Computed values

We ran r2SCAN with HSE06 band edges on the barium vacancy in Ba2HfO4 (I4/mmm) and found that its emission FWHM at 300 K for electron capture in charge state -1 is 0.66 eV.